Relaxed structures from a DFT study of Mg at the coincidence interface of Mo(110) with Si-terminated 3C-SiC(111)

They can include metastable forms and reference structures, such as a clean host or a free molecule. Learned potentials proposed many of the starting structures, and made any amorphous part.

A periodic cell (C40MgMo69Si40), relaxed in r2SCAN with the first 32 atoms held:
150
Lattice="-2.7286 7.7175 0 -10.9142 0 0 0.1092 -0.5503 23.1472" pbc="T T T"
Si -10.949 0.038 20.033
Si -5.492 0.038 20.033
Si -10.917 6.227 20.016
Si -5.46 6.227 20.016
Si -8.182 1.572 20.094
Si -2.725 1.572 20.094
Si -10.912 3.148 20.081
Si -5.455 3.148 20.081
Si -8.202 4.701 20.083
Si -2.745 4.701 20.083
C -7.278 0.025 20.551
C -1.821 0.025 20.551
C -10.006 4.699 20.576
C -4.549 4.699 20.576
C -12.711 6.24 20.667
C -7.254 6.24 20.667
C -10.028 1.592 20.796
C -4.571 1.592 20.796
C -7.26 3.145 20.77
C -1.803 3.145 20.77
Mo -10.318 -0.107 22.623
Mo -4.861 -0.107 22.623
Mo -8.581 2.448 22.64
Mo -3.124 2.448 22.64
Mo -12.339 5.031 22.587
Mo -6.882 5.031 22.587
Mo -7.63 -0.115 22.688
Mo -2.173 -0.115 22.688
Mo -11.343 2.441 22.689
Mo -5.886 2.441 22.689
Mo -9.587 5.02 22.696
Mo -4.13 5.02 22.696
Mo -9.602 1.711 1.725
Mo -6.869 1.727 1.689
Mo -4.147 1.711 1.724
Mo -1.41 1.727 1.685
Mo -10.548 4.278 1.675
Mo -7.814 4.297 1.714
Mo -5.09 4.276 1.676
Mo -2.359 4.295 1.714
Mo -11.457 6.846 1.714
Mo -5.995 6.846 1.719
Mo -8.698 6.866 1.727
Mo -3.239 6.868 1.725
Mo -10.536 0.429 3.931
Mo -5.072 0.426 3.927
Mo -11.442 3.001 3.927
Mo -8.709 3.003 3.917
Mo -5.985 3.001 3.927
Mo -3.246 3 3.919
Mo -12.339 5.57 3.933
Mo -6.883 5.567 3.927
Mo -4.156 5.581 3.945
Mo -7.801 0.424 3.953
Mo -2.349 0.428 3.959
Mo -9.61 5.581 3.951
Mo -9.646 1.725 6.145
Mo -6.902 1.699 6.124
Mo -1.43 1.724 6.14
Mo -10.509 4.28 6.145
Mo -5.035 4.305 6.12
Mo -8.703 6.848 6.144
Mo -11.447 6.861 6.146
Mo -5.976 6.87 6.14
Mo -4.199 1.738 6.174
Mo -7.782 4.27 6.176
Mo -2.335 4.284 6.16
Mo -3.24 6.863 6.158
Mo -5.101 0.323 8.427
Mo -10.592 0.405 8.427
Mo -7.874 0.495 8.359
Mo -2.417 0.495 8.362
Mg -5.929 2.932 8.44
Mo -11.394 2.993 8.405
Mo -8.739 2.998 8.435
Mo -3.219 3.012 8.431
Mo -12.266 5.513 8.391
Mo -6.826 5.513 8.392
Mo -9.567 5.611 8.404
Mo -4.105 5.624 8.418
Mo -7.119 -0.099 10.618
Mo -1.684 -0.081 10.635
Mo -9.98 1.639 10.63
Mo -4.43 1.592 10.589
Mo -1.868 3.184 10.629
Mo -10.211 4.624 10.604
Mo -4.716 4.602 10.625
Mo -12.926 6.271 10.648
Mo -7.44 6.274 10.638
Mo -7.423 3.241 10.655
Si -8.227 1.584 12.509
Si -2.773 1.579 12.523
Si -10.987 3.129 12.533
Si -5.533 3.121 12.512
Si -8.271 4.683 12.531
Si -2.812 4.679 12.52
Si -10.982 6.227 12.521
Si -5.527 6.22 12.521
Si -10.963 0.054 12.564
Si -5.499 0.058 12.552
C -10.047 1.594 13.14
C -4.593 1.595 13.141
C -7.33 3.132 13.149
C -1.875 3.131 13.145
C -10.071 4.673 13.148
C -4.614 4.668 13.143
C -7.323 0.049 13.151
C -1.867 0.044 13.16
C -12.786 6.219 13.161
C -7.331 6.224 13.162
Si -7.316 0.046 15.041
Si -1.86 0.043 15.047
Si -10.043 1.593 15.039
Si -4.588 1.593 15.039
Si -7.322 3.131 15.037
Si -1.864 3.131 15.038
Si -10.049 4.676 15.042
Si -4.592 4.674 15.035
Si -12.769 6.215 15.046
Si -7.313 6.216 15.046
C -9.125 0.052 15.638
C -3.67 0.052 15.64
C -6.402 1.589 15.647
C -0.944 1.589 15.646
C -9.132 3.135 15.649
C -3.674 3.135 15.648
C -11.857 4.667 15.642
C -6.399 4.668 15.64
C -9.124 6.218 15.644
C -3.666 6.215 15.643
Si -9.114 0.049 17.539
Si -3.657 0.05 17.54
Si -11.846 4.672 17.543
Si -6.389 4.672 17.541
Si -9.118 6.215 17.549
Si -3.661 6.214 17.548
Si -6.396 1.592 17.555
Si -0.938 1.592 17.555
Si -9.122 3.138 17.559
Si -3.665 3.138 17.559
C -10.916 0.051 18.142
C -5.459 0.051 18.143
C -10.936 6.218 18.114
C -5.479 6.218 18.114
C -8.214 1.604 18.174
C -2.757 1.604 18.174
C -10.937 3.123 18.171
C -5.48 3.123 18.17
C -8.186 4.673 18.163
C -2.729 4.672 18.163

A slab (C40MgMo70Si40, net moment 1.9 μB), relaxed in r2SCAN with the first 32 atoms held:
151
Lattice="-2.7286 7.7175 0 -10.9142 0 0 0 0 34.14" pbc="T T F"
Si -5.492 0.038 13.994
Si -0.035 0.038 13.994
Si -10.912 3.148 14.042
Si -5.455 3.148 14.042
Si -8.202 4.701 14.045
Si -2.745 4.701 14.045
Si -10.917 6.227 13.978
Si -5.46 6.227 13.978
Si -8.182 1.572 14.055
Si -2.725 1.572 14.055
C -7.278 0.025 14.513
C -1.821 0.025 14.513
C -10.006 4.699 14.537
C -4.549 4.699 14.537
C -12.711 6.24 14.628
C -7.254 6.24 14.628
C -7.26 3.145 14.731
C -1.803 3.145 14.731
C -10.028 1.592 14.758
C -4.571 1.592 14.758
Mo -12.339 5.031 16.548
Mo -6.882 5.031 16.548
Mo -11.343 2.441 16.65
Mo -8.581 2.448 16.601
Mo -5.886 2.441 16.65
Mo -3.124 2.448 16.601
Mo -13.046 7.61 16.584
Mo -10.358 7.602 16.65
Mo -7.589 7.61 16.584
Mo -4.901 7.602 16.65
Mo -9.587 5.02 16.657
Mo -4.13 5.02 16.657
Mg -7.288 6.224 4.475
Si -5.466 0.022 6.388
Si -8.23 4.729 6.383
Si -5.542 6.22 6.397
Si -0.073 0.029 6.5
Si -2.791 1.574 6.507
Si -5.491 3.136 6.508
Si -10.975 3.163 6.502
Si -2.798 4.672 6.505
Si -10.968 6.21 6.495
Si -8.231 1.592 6.833
C -7.315 0.049 7.064
C -1.863 0.041 7.093
C -10.048 1.595 7.068
C -4.596 1.59 7.095
C -7.326 3.139 7.063
C -1.867 3.127 7.09
C -10.044 4.684 7.093
C -4.597 4.684 7.094
C -12.778 6.217 7.09
C -7.32 6.222 7.172
Si -7.3 0.041 9.011
Si -1.862 0.039 8.983
Si -10.052 1.595 9.027
Si -4.581 1.589 8.988
Si -7.312 3.144 9.011
Si -1.865 3.134 8.995
Si -10.04 4.684 8.985
Si -4.585 4.679 8.986
Si -12.771 6.216 8.995
Si -7.307 6.225 8.993
C -9.122 0.052 9.604
C -3.662 0.057 9.615
C -6.399 1.591 9.617
C -0.946 1.589 9.613
C -9.129 3.141 9.619
C -3.671 3.137 9.618
C -11.852 4.671 9.604
C -6.393 4.67 9.614
C -9.122 6.22 9.618
C -3.662 6.22 9.61
Si -9.113 0.048 11.501
Si -3.652 0.052 11.496
Si -6.391 1.592 11.516
Si -0.938 1.593 11.516
Si -9.121 3.142 11.523
Si -3.663 3.139 11.516
Si -11.846 4.675 11.499
Si -6.385 4.672 11.502
Si -9.118 6.219 11.509
Si -3.659 6.216 11.504
C -10.914 0.053 12.111
C -5.456 0.052 12.113
C -8.213 1.605 12.142
C -2.754 1.606 12.145
C -10.937 3.124 12.138
C -5.478 3.122 12.142
C -8.185 4.676 12.132
C -2.728 4.675 12.132
C -10.936 6.219 12.085
C -5.477 6.218 12.083
Mo -9.497 1.16 18.833
Mo -6.761 1.178 18.795
Mo -4.041 1.159 18.834
Mo -1.302 1.177 18.792
Mo -10.442 3.725 18.786
Mo -7.707 3.746 18.821
Mo -4.986 3.726 18.782
Mo -2.249 3.745 18.822
Mo -11.346 6.299 18.824
Mo -8.592 6.312 18.837
Mo -5.893 6.299 18.827
Mo -3.131 6.312 18.839
Mo -8.604 2.45 21.036
Mo -11.334 2.451 21.038
Mo -5.872 2.45 21.038
Mo -3.147 2.45 21.014
Mo -12.23 5.015 21.046
Mo -6.783 5.021 21.03
Mo -13.149 7.593 21.026
Mo -7.703 7.6 21.042
Mo -9.512 5.035 21.053
Mo -4.053 5.028 21.051
Mo -10.423 7.584 21.06
Mo -4.968 7.592 21.059
Mo -1.328 1.166 23.25
Mo -6.786 1.148 23.275
Mo -9.514 1.165 23.275
Mo -4.065 1.155 23.276
Mo -7.694 3.735 23.273
Mo -4.963 3.732 23.255
Mo -2.229 3.745 23.274
Mo -10.42 3.751 23.279
Mo -11.332 6.318 23.285
Mo -8.604 6.298 23.287
Mo -5.883 6.311 23.254
Mo -3.139 6.305 23.256
Mo -8.603 2.449 25.471
Mo -5.892 2.444 25.495
Mo -3.146 2.449 25.511
Mo -11.316 2.456 25.494
Mo -12.246 5.034 25.54
Mo -9.524 5.027 25.523
Mo -6.797 5.027 25.505
Mo -4.065 5.026 25.479
Mo -13.139 7.589 25.504
Mo -10.413 7.59 25.524
Mo -7.691 7.583 25.541
Mo -4.957 7.59 25.48
Mo -1.293 1.119 27.631
Mo -9.602 1.227 27.611
Mo -4.002 1.184 27.568
Mo -6.818 1.295 27.572
Mo -10.393 3.604 27.568
Mo -7.604 3.671 27.613
Mo -2.292 3.715 27.568
Mo -5.002 3.778 27.63
Mo -5.765 6.288 27.633
Mo -3.257 6.329 27.633

A slab (C40MgMo70Si40, net moment 2 μB), relaxed in r2SCAN with the first 32 atoms held:
151
Lattice="-2.7286 7.7175 0 -10.9142 0 0 0 0 34.14" pbc="T T F"
Si -5.492 0.038 13.994
Si -0.035 0.038 13.994
Si -10.912 3.148 14.042
Si -5.455 3.148 14.042
Si -8.202 4.701 14.045
Si -2.745 4.701 14.045
Si -10.917 6.227 13.978
Si -5.46 6.227 13.978
Si -8.182 1.572 14.055
Si -2.725 1.572 14.055
C -7.278 0.025 14.513
C -1.821 0.025 14.513
C -10.006 4.699 14.537
C -4.549 4.699 14.537
C -12.711 6.24 14.628
C -7.254 6.24 14.628
C -7.26 3.145 14.731
C -1.803 3.145 14.731
C -10.028 1.592 14.758
C -4.571 1.592 14.758
Mo -12.339 5.031 16.548
Mo -6.882 5.031 16.548
Mo -11.343 2.441 16.65
Mo -8.581 2.448 16.601
Mo -5.886 2.441 16.65
Mo -3.124 2.448 16.601
Mo -13.046 7.61 16.584
Mo -10.358 7.602 16.65
Mo -7.589 7.61 16.584
Mo -4.901 7.602 16.65
Mo -9.587 5.02 16.657
Mo -4.13 5.02 16.657
Mg -3.766 0.031 4.403
Si -5.503 0.043 6.388
Si -2.808 1.561 6.368
Si -5.525 6.25 6.37
Si -0.105 0.069 6.513
Si -8.239 1.582 6.502
Si -10.955 3.142 6.495
Si -5.502 3.093 6.519
Si -8.211 4.704 6.522
Si -10.949 6.228 6.494
Si -2.789 4.672 6.827
C -4.592 4.678 7.046
C -7.321 0.045 7.087
C -1.873 0.051 7.131
C -10.056 1.594 7.092
C -4.596 1.583 7.134
C -7.321 3.13 7.088
C -1.867 3.131 7.054
C -10.041 4.682 7.089
C -12.785 6.225 7.063
C -7.314 6.225 7.131
Si -7.3 0.046 8.982
Si -1.867 0.049 8.988
Si -10.046 1.598 8.996
Si -4.588 1.584 8.992
Si -7.313 3.128 8.995
Si -1.863 3.123 9.009
Si -10.033 4.683 8.996
Si -4.59 4.68 9.008
Si -12.767 6.228 9.022
Si -7.306 6.229 8.986
C -9.121 0.056 9.597
C -3.665 0.053 9.619
C -6.404 1.588 9.622
C -0.943 1.591 9.618
C -9.127 3.138 9.616
C -3.673 3.136 9.623
C -11.851 4.67 9.602
C -6.394 4.669 9.603
C -9.118 6.221 9.615
C -3.663 6.223 9.616
Si -3.655 0.05 11.498
Si -9.112 0.051 11.497
Si -6.395 1.591 11.513
Si -0.939 1.596 11.516
Si -9.119 3.14 11.518
Si -3.664 3.139 11.522
Si -11.843 4.675 11.503
Si -6.384 4.673 11.499
Si -9.115 6.218 11.504
Si -3.66 6.217 11.511
C -10.914 0.054 12.109
C -5.457 0.052 12.114
C -8.214 1.604 12.143
C -2.755 1.605 12.146
C -10.936 3.125 12.139
C -5.48 3.122 12.14
C -8.184 4.675 12.129
C -2.727 4.675 12.133
C -10.935 6.22 12.082
C -5.477 6.218 12.085
Mo -9.495 1.161 18.833
Mo -6.76 1.18 18.796
Mo -4.04 1.161 18.834
Mo -1.301 1.178 18.792
Mo -10.441 3.726 18.786
Mo -7.705 3.747 18.821
Mo -4.985 3.728 18.783
Mo -2.248 3.746 18.822
Mo -11.345 6.3 18.824
Mo -8.591 6.314 18.837
Mo -5.892 6.3 18.827
Mo -3.13 6.313 18.839
Mo -11.332 2.453 21.037
Mo -8.602 2.452 21.036
Mo -5.87 2.452 21.038
Mo -3.145 2.452 21.014
Mo -12.228 5.017 21.046
Mo -6.781 5.024 21.03
Mo -13.147 7.595 21.026
Mo -7.701 7.602 21.042
Mo -9.51 5.037 21.053
Mo -4.051 5.03 21.052
Mo -10.421 7.586 21.06
Mo -4.966 7.594 21.059
Mo -9.512 1.167 23.275
Mo -6.783 1.151 23.275
Mo -4.062 1.157 23.276
Mo -1.325 1.169 23.25
Mo -7.691 3.738 23.274
Mo -4.961 3.734 23.255
Mo -2.226 3.747 23.274
Mo -10.417 3.753 23.279
Mo -11.329 6.32 23.285
Mo -8.601 6.3 23.287
Mo -5.88 6.314 23.254
Mo -3.136 6.308 23.256
Mo -5.888 2.447 25.495
Mo -11.313 2.459 25.494
Mo -8.599 2.452 25.471
Mo -3.142 2.452 25.511
Mo -12.242 5.037 25.541
Mo -9.52 5.03 25.523
Mo -6.794 5.031 25.505
Mo -4.061 5.029 25.478
Mo -13.136 7.592 25.504
Mo -10.409 7.593 25.523
Mo -7.687 7.586 25.541
Mo -4.954 7.593 25.48
Mo -1.289 1.123 27.631
Mo -9.597 1.229 27.611
Mo -3.997 1.187 27.568
Mo -6.814 1.298 27.571
Mo -10.388 3.606 27.568
Mo -7.6 3.675 27.613
Mo -2.289 3.719 27.568
Mo -4.998 3.781 27.63
Mo -5.761 6.291 27.634
Mo -3.253 6.333 27.633

A slab (C40MgMo69Si40, net moment 2 μB), relaxed in r2SCAN with the first 32 atoms held:
150
Lattice="-2.7286 7.7175 0 -10.9142 0 0 0 0 34.14" pbc="T T F"
Si -5.492 0.038 13.994
Si -0.035 0.038 13.994
Si -10.912 3.148 14.042
Si -5.455 3.148 14.042
Si -8.202 4.701 14.045
Si -2.745 4.701 14.045
Si -10.917 6.227 13.978
Si -5.46 6.227 13.978
Si -8.182 1.572 14.055
Si -2.725 1.572 14.055
C -7.278 0.025 14.513
C -1.821 0.025 14.513
C -10.006 4.699 14.537
C -4.549 4.699 14.537
C -12.711 6.24 14.628
C -7.254 6.24 14.628
C -7.26 3.145 14.731
C -1.803 3.145 14.731
C -10.028 1.592 14.758
C -4.571 1.592 14.758
Mo -12.339 5.031 16.548
Mo -6.882 5.031 16.548
Mo -11.343 2.441 16.65
Mo -8.581 2.448 16.601
Mo -5.886 2.441 16.65
Mo -3.124 2.448 16.601
Mo -13.046 7.61 16.584
Mo -10.358 7.602 16.65
Mo -7.589 7.61 16.584
Mo -4.901 7.602 16.65
Mo -9.587 5.02 16.657
Mo -4.13 5.02 16.657
Si -5.511 0.048 6.502
Si -0.054 0.048 6.502
Si -8.242 1.587 6.505
Si -2.785 1.587 6.505
Si -10.97 3.136 6.501
Si -5.512 3.136 6.501
Si -8.239 4.677 6.5
Si -2.782 4.677 6.5
Si -10.966 6.224 6.502
Si -5.509 6.224 6.502
C -7.318 0.047 7.098
C -1.861 0.047 7.099
C -10.051 1.594 7.099
C -4.594 1.594 7.099
C -7.324 3.131 7.096
C -1.867 3.131 7.096
C -10.049 4.68 7.095
C -4.592 4.68 7.095
C -12.776 6.221 7.094
C -7.318 6.221 7.094
Si -7.311 0.047 8.998
Si -1.854 0.047 8.998
Si -10.044 1.594 9.001
Si -4.587 1.594 9.001
Si -7.317 3.132 8.998
Si -1.86 3.132 8.998
Si -10.041 4.679 8.997
Si -4.584 4.679 8.997
Si -12.766 6.221 8.996
Si -7.309 6.221 8.996
C -9.122 0.054 9.605
C -3.665 0.054 9.605
C -6.401 1.59 9.619
C -0.944 1.59 9.619
C -9.128 3.137 9.62
C -3.671 3.137 9.62
C -11.852 4.671 9.606
C -6.395 4.671 9.606
C -9.118 6.221 9.611
C -3.66 6.221 9.611
Si -3.655 0.05 11.498
Si -9.112 0.05 11.498
Si -6.395 1.593 11.516
Si -0.938 1.593 11.516
Si -9.121 3.14 11.52
Si -3.664 3.14 11.52
Si -11.844 4.675 11.5
Si -6.387 4.675 11.5
Si -9.115 6.217 11.507
Si -3.658 6.217 11.507
C -10.914 0.053 12.111
C -5.456 0.053 12.111
C -8.213 1.604 12.143
C -2.756 1.604 12.143
C -10.937 3.124 12.139
C -5.48 3.124 12.139
C -8.185 4.675 12.132
C -2.728 4.675 12.132
C -10.934 6.219 12.082
C -5.477 6.219 12.082
Mo -9.498 1.159 18.834
Mo -6.761 1.177 18.794
Mo -4.042 1.16 18.835
Mo -1.303 1.176 18.794
Mo -10.44 3.722 18.785
Mo -7.705 3.746 18.823
Mo -4.988 3.724 18.782
Mo -2.247 3.744 18.821
Mo -11.348 6.296 18.82
Mo -8.591 6.311 18.84
Mo -5.895 6.299 18.823
Mo -3.134 6.309 18.837
Mo -11.337 2.449 21.035
Mo -8.602 2.448 21.036
Mo -5.872 2.452 21.05
Mo -3.152 2.451 21.02
Mo -12.23 5.012 21.04
Mo -6.776 5.014 21.034
Mo -4.05 5.035 21.043
Mo -13.143 7.596 21.028
Mo -7.702 7.6 21.04
Mo -9.514 5.032 21.055
Mo -10.419 7.588 21.064
Mo -4.968 7.59 21.058
Mo -1.323 1.168 23.244
Mo -6.791 1.141 23.278
Mo -9.524 1.169 23.264
Mo -4.065 1.15 23.28
Mo -10.414 3.745 23.282
Mo -7.696 3.73 23.28
Mo -4.968 3.724 23.274
Mo -2.231 3.748 23.268
Mo -11.335 6.325 23.281
Mo -8.59 6.3 23.272
Mo -5.884 6.31 23.256
Mo -3.138 6.3 23.257
Mo -10.428 7.553 25.444
Mo -8.555 2.435 25.527
Mo -3.12 2.445 25.509
Mo -11.323 2.473 25.479
Mo -5.877 2.464 25.495
Mo -12.255 5.04 25.54
Mo -9.523 5.032 25.501
Mo -6.815 5.048 25.5
Mo -4.067 5.026 25.483
Mo -13.143 7.602 25.508
Mo -4.949 7.58 25.467
Mo -7.721 7.615 25.562
Mo -7.693 3.835 27.529
Mo -1.285 1.142 27.643
Mo -3.868 1.179 27.557
Mo -9.678 1.264 27.608
Mo -10.403 3.632 27.565
Mo -5.039 3.728 27.597
Mo -2.272 3.733 27.57
Mo -5.767 6.286 27.63
Mo -3.256 6.318 27.622
Mg -6.725 1.075 27.892

A slab (C40MgMo69Si40, net moment 2 μB), relaxed in r2SCAN with the first 32 atoms held:
150
Lattice="-2.7286 7.7175 0 -10.9142 0 0 0 0 34.14" pbc="T T F"
Si -5.492 0.038 13.994
Si -0.035 0.038 13.994
Si -10.912 3.148 14.042
Si -5.455 3.148 14.042
Si -8.202 4.701 14.045
Si -2.745 4.701 14.045
Si -10.917 6.227 13.978
Si -5.46 6.227 13.978
Si -8.182 1.572 14.055
Si -2.725 1.572 14.055
C -7.278 0.025 14.513
C -1.821 0.025 14.513
C -10.006 4.699 14.537
C -4.549 4.699 14.537
C -12.711 6.24 14.628
C -7.254 6.24 14.628
C -7.26 3.145 14.731
C -1.803 3.145 14.731
C -10.028 1.592 14.758
C -4.571 1.592 14.758
Mo -12.339 5.031 16.548
Mo -6.882 5.031 16.548
Mo -11.343 2.441 16.65
Mo -8.581 2.448 16.601
Mo -5.886 2.441 16.65
Mo -3.124 2.448 16.601
Mo -13.046 7.61 16.584
Mo -10.358 7.602 16.65
Mo -7.589 7.61 16.584
Mo -4.901 7.602 16.65
Mo -9.587 5.02 16.657
Mo -4.13 5.02 16.657
Si -5.511 0.048 6.503
Si -0.054 0.048 6.503
Si -8.242 1.587 6.505
Si -2.785 1.587 6.505
Si -10.969 3.136 6.502
Si -5.512 3.136 6.501
Si -8.239 4.677 6.5
Si -2.781 4.677 6.501
Si -10.966 6.224 6.502
Si -5.509 6.224 6.502
C -7.318 0.047 7.099
C -1.861 0.047 7.099
C -10.051 1.593 7.099
C -4.594 1.594 7.099
C -7.324 3.131 7.096
C -1.867 3.131 7.096
C -10.049 4.68 7.096
C -4.592 4.68 7.096
C -12.776 6.221 7.095
C -7.318 6.221 7.095
Si -7.311 0.047 8.999
Si -1.854 0.047 8.999
Si -10.044 1.594 9.001
Si -4.587 1.594 9.001
Si -7.317 3.132 8.998
Si -1.86 3.132 8.998
Si -10.041 4.679 8.997
Si -4.584 4.679 8.997
Si -12.766 6.221 8.997
Si -7.309 6.221 8.997
C -9.122 0.053 9.606
C -3.665 0.053 9.606
C -6.401 1.59 9.62
C -0.944 1.59 9.62
C -9.128 3.137 9.62
C -3.671 3.137 9.62
C -11.852 4.671 9.607
C -6.395 4.671 9.606
C -9.117 6.221 9.612
C -3.66 6.221 9.612
Si -9.112 0.05 11.498
Si -3.655 0.05 11.498
Si -6.395 1.593 11.516
Si -0.937 1.593 11.516
Si -9.121 3.14 11.52
Si -3.664 3.14 11.52
Si -11.844 4.674 11.501
Si -6.387 4.674 11.501
Si -9.115 6.217 11.507
Si -3.658 6.217 11.507
C -10.913 0.052 12.111
C -5.456 0.052 12.111
C -8.213 1.604 12.144
C -2.756 1.604 12.144
C -10.937 3.124 12.139
C -5.48 3.124 12.139
C -8.185 4.674 12.132
C -2.728 4.674 12.132
C -10.934 6.219 12.082
C -5.477 6.219 12.082
Mo -9.494 1.159 18.832
Mo -6.759 1.177 18.791
Mo -4.039 1.159 18.837
Mo -1.3 1.176 18.791
Mo -10.442 3.724 18.786
Mo -7.706 3.744 18.818
Mo -4.985 3.726 18.785
Mo -2.248 3.746 18.822
Mo -11.345 6.299 18.825
Mo -8.589 6.312 18.837
Mo -5.891 6.297 18.828
Mo -3.131 6.312 18.84
Mo -11.331 2.45 21.032
Mo -8.6 2.446 21.028
Mo -3.139 2.446 21.016
Mo -5.871 2.453 21.039
Mo -12.228 5.013 21.046
Mo -6.78 5.022 21.034
Mo -13.153 7.593 21.029
Mo -7.698 7.599 21.041
Mo -9.507 5.032 21.052
Mo -4.051 5.026 21.052
Mo -10.42 7.582 21.055
Mo -4.963 7.589 21.067
Mo -4.957 3.731 23.243
Mo -6.783 1.146 23.277
Mo -9.512 1.163 23.272
Mo -4.062 1.153 23.272
Mo -1.327 1.157 23.26
Mo -10.414 3.74 23.272
Mo -7.689 3.735 23.276
Mo -2.228 3.742 23.273
Mo -11.326 6.319 23.274
Mo -8.599 6.301 23.281
Mo -5.879 6.304 23.258
Mo -3.136 6.305 23.267
Mo -11.311 2.44 25.488
Mo -8.601 2.436 25.479
Mo -5.883 2.439 25.476
Mo -3.142 2.47 25.492
Mo -12.205 5.036 25.522
Mo -9.519 5.026 25.515
Mo -6.806 5.009 25.482
Mo -4.079 5.058 25.518
Mo -13.121 7.573 25.512
Mo -10.396 7.591 25.514
Mo -7.667 7.572 25.544
Mo -4.973 7.597 25.504
Mo -1.358 1.098 27.61
Mo -9.595 1.216 27.591
Mo -6.781 1.271 27.558
Mo -4.045 1.349 27.574
Mo -10.398 3.594 27.567
Mo -7.589 3.657 27.579
Mo -2.214 3.746 27.568
Mo -4.93 3.755 27.59
Mo -3.102 6.243 27.558
Mg -6.043 6.348 27.993

A slab (C40MgMo69Si40, net moment 2 μB), relaxed in r2SCAN with the first 32 atoms held:
150
Lattice="-2.7286 7.7175 0 -10.9142 0 0 0 0 34.14" pbc="T T F"
Si -5.492 0.038 13.994
Si -0.035 0.038 13.994
Si -10.912 3.148 14.042
Si -5.455 3.148 14.042
Si -8.202 4.701 14.045
Si -2.745 4.701 14.045
Si -10.917 6.227 13.978
Si -5.46 6.227 13.978
Si -8.182 1.572 14.055
Si -2.725 1.572 14.055
C -7.278 0.025 14.513
C -1.821 0.025 14.513
C -10.006 4.699 14.537
C -4.549 4.699 14.537
C -12.711 6.24 14.628
C -7.254 6.24 14.628
C -7.26 3.145 14.731
C -1.803 3.145 14.731
C -10.028 1.592 14.758
C -4.571 1.592 14.758
Mo -12.339 5.031 16.548
Mo -6.882 5.031 16.548
Mo -11.343 2.441 16.65
Mo -8.581 2.448 16.601
Mo -5.886 2.441 16.65
Mo -3.124 2.448 16.601
Mo -13.046 7.61 16.584
Mo -10.358 7.602 16.65
Mo -7.589 7.61 16.584
Mo -4.901 7.602 16.65
Mo -9.587 5.02 16.657
Mo -4.13 5.02 16.657
Si -5.511 0.048 6.502
Si -0.054 0.048 6.502
Si -8.242 1.587 6.505
Si -2.785 1.587 6.505
Si -10.97 3.136 6.501
Si -5.513 3.136 6.501
Si -8.239 4.677 6.5
Si -2.782 4.677 6.5
Si -10.967 6.224 6.502
Si -5.509 6.224 6.502
C -7.318 0.047 7.099
C -1.861 0.047 7.099
C -10.052 1.594 7.099
C -4.594 1.594 7.099
C -7.324 3.131 7.096
C -1.867 3.131 7.096
C -10.049 4.68 7.095
C -4.592 4.68 7.095
C -12.776 6.221 7.095
C -7.319 6.221 7.094
Si -7.311 0.047 8.999
Si -1.854 0.047 8.999
Si -10.044 1.594 9.001
Si -4.587 1.594 9.001
Si -7.317 3.132 8.998
Si -1.86 3.132 8.998
Si -10.041 4.679 8.997
Si -4.584 4.679 8.997
Si -12.766 6.221 8.997
Si -7.309 6.221 8.996
C -9.122 0.054 9.606
C -3.665 0.054 9.605
C -6.401 1.59 9.62
C -0.944 1.59 9.62
C -9.128 3.137 9.62
C -3.671 3.137 9.62
C -11.853 4.671 9.606
C -6.396 4.671 9.606
C -9.118 6.221 9.612
C -3.661 6.221 9.612
Si -9.112 0.05 11.498
Si -3.655 0.05 11.498
Si -6.395 1.593 11.516
Si -0.938 1.593 11.516
Si -9.121 3.14 11.52
Si -3.664 3.14 11.52
Si -11.844 4.674 11.501
Si -6.387 4.675 11.501
Si -9.115 6.217 11.507
Si -3.658 6.217 11.507
C -10.914 0.052 12.111
C -5.457 0.053 12.111
C -8.213 1.604 12.144
C -2.756 1.604 12.143
C -10.937 3.124 12.139
C -5.48 3.124 12.139
C -8.185 4.675 12.132
C -2.728 4.674 12.132
C -10.934 6.219 12.082
C -5.477 6.219 12.082
Mo -9.498 1.162 18.836
Mo -6.762 1.178 18.797
Mo -4.043 1.159 18.835
Mo -1.304 1.179 18.791
Mo -10.441 3.727 18.784
Mo -7.706 3.745 18.818
Mo -4.988 3.728 18.784
Mo -2.251 3.745 18.82
Mo -11.349 6.297 18.824
Mo -8.592 6.314 18.835
Mo -5.893 6.299 18.831
Mo -3.134 6.315 18.836
Mo -3.151 2.449 21.024
Mo -11.343 2.454 21.04
Mo -8.606 2.45 21.031
Mo -5.876 2.45 21.039
Mo -12.231 5.021 21.035
Mo -9.513 5.032 21.045
Mo -6.787 5.026 21.033
Mo -13.154 7.594 21.023
Mo -4.05 5.022 21.055
Mo -10.419 7.586 21.059
Mo -7.704 7.604 21.051
Mo -4.97 7.592 21.06
Mo -9.515 1.166 23.261
Mo -6.793 1.157 23.278
Mo -4.068 1.152 23.281
Mo -1.333 1.16 23.251
Mo -7.693 3.739 23.277
Mo -4.97 3.732 23.253
Mo -2.234 3.736 23.287
Mo -10.423 3.752 23.266
Mo -11.331 6.316 23.276
Mo -8.604 6.31 23.293
Mo -5.877 6.313 23.253
Mo -3.15 6.305 23.258
Mo -5.868 2.422 25.525
Mo -11.316 2.452 25.481
Mo -8.617 2.468 25.453
Mo -3.14 2.47 25.494
Mo -12.239 5.032 25.52
Mo -9.536 5.036 25.52
Mo -6.796 5.024 25.486
Mo -4.059 5.029 25.456
Mo -13.131 7.586 25.48
Mo -10.429 7.596 25.526
Mo -7.706 7.559 25.496
Mo -4.989 7.608 25.517
Mo -1.205 1.093 27.62
Mo -9.586 1.246 27.598
Mo -6.93 1.336 27.574
Mo -10.406 3.629 27.557
Mo -7.647 3.697 27.591
Mo -2.322 3.69 27.558
Mo -5.002 3.826 27.63
Mo -3.218 6.327 27.636
Mo -5.652 6.197 27.66
Mg -4.035 1.162 27.98
